Q: What does r²SCAN give for Ga2ZnCuCo (No. 156)?
A: The crystallographic density D_x is 7.86 g cm⁻³, the cohesive energy E_c is 3.27 eV per atom and the DOS at the Fermi level is 0.45 per eV per atom.

Q: What does drift-diffusion with the PBEsol/HSE06 barrier give for the TiN/2.9 nm HfO2/0.4 nm SiO2 gate stack with a capping plane containing 1 Al and 1 Y and a contact plane containing 1 Pt?
A: The V_GS(th) is 0.0975 V and the sheet carrier concentration in the channel is 10.1 10¹²/cm².

Task: estimate the r²SCAN result for Si: silicon with 1 C and 1 Si added, in charge state +2, structure a906b6.
Answer: E_rel (start = 0) -0.30 eV

Q: What does r2SCAN+rVV10 give for ThHgTe4 (No. 125)?
A: The ΔE_f is -0.64 eV per atom.